DFT results

compound, symmetry, method, average volume per atom [A^3/atom]
Cu₂In₂STe₃, C2, HSE06, 28.1